Task: estimate the DFT (r2SCAN) result for a substitutional Sc impurity at the Ir site in Ir-Sn compound IrSn2 (Fm-3m) (substituted fraction x = 1/8).
Answer: density of electronic states g(E) within roughly 0.4 eV on either side of the Fermi level 0.433 states/eV per atom

Task: estimate the r²SCAN+SOC result for Si substituting for Ge in Ca3PdGa3Ge2 (P31m) (1 in 6).
Answer: density of electronic states g(E) within roughly 0.4 eV on either side of the Fermi level 0.329 states/eV per atom

Task: estimate the HSE12 result for Zr substituting for V (site 2 of 2) in V4InC2Sb (P-6m2) (1 in 16).
Answer: density of electronic states g(E) within roughly 0.4 eV on either side of the Fermi level 0.388 states/eV per atom

Task: estimate the r²SCAN+SOC result for a substitutional Mn impurity at the vanadium site in vanadium molybdenum boride (V2MoB6) (P6/mmm) (substituted fraction x = 1/6).
Answer: density of electronic states g(E) within roughly 0.4 eV on either side of the Fermi level 0.379 states/eV per atom, net spin magnetic moment per cell 2.853 μB, highest spin moment of any atom 3.045 μB and magnitude of the largest atomic orbital magnetic moment 0.002 μB